Computed values

formula & space group & theory & remark & energy of mixing from Sr2CaSnTe4 and Sr2CaSnSe4 in the P2/m structure [meV/atom] \\
\hline
Ca1 Se1 Sn1 Sr2 Te3 & Pm & HISS & doubtful: it includes the strain energy of another functional's geometry & 11.02 \\
Ca1 Se2 Sn1 Sr2 Te2 & P2/m & HISS & doubtful: it includes the strain energy of another functional's geometry & 51.88 \\